Formula  Symmetry  System  Method  Remark  p-projected spin magnetization within the atom's PAW sphere [electrons]
cubic yttrium oxide  -  chlorine substitutional on oxygen, charge -1, spin 1, about C1 symmetry, nucleus: O with 4 Y at 2.23 to 2.28 Å, 6.76 Å from the atom with the most spin  DFT-HSE06  -  0.015
baddeleyite (zirconia)  -  strontium-germanium pair (Sr_Zr–Ge_Zr), charge -1, spin 1/2, about C1 symmetry, nucleus: O with 1 O at 2.12 Å and 3 Zr at 2.13 to 2.16 Å, with the most spin  DFT-HSE06  this charge is never the stable one  0.431
HfZrO4 (HZO)  Pc  yttrium substitutional on hafnium, polar orthorhombic phase, Hf and Zr in alternate (001) planes, charge +1, spin 1, about C1 symmetry, nucleus: O with 1 Hf at 2.01 Å, 1 Zr at 2.13 Å and 1 Y at 2.40 Å, 2.36 Å from the atom with the most spin  DFT-HSE06  a lower, rearranged state exists; the defect's images may have set the spin's place  0.268
low quartz (silica)  -  oxygen-zirconium pair (O_i–Zr_Si), charge -1, spin 1/2, about C1 symmetry, nucleus: O with 1 Si at 1.68 Å and 1 Zr at 2.05 Å, part of the defect, 2.04 Å from the atom with the most spin  DFT-HSE06  -  0.373